Simulation summary

hexagonal GeSb2Te4 (R-3m), (10-11) surface, 7.5 Å film
functional: PBE
remark: doubtful
density of electronic states g(E) within roughly 0.2 eV on either side of the Fermi level: 0.639 states/eV per atom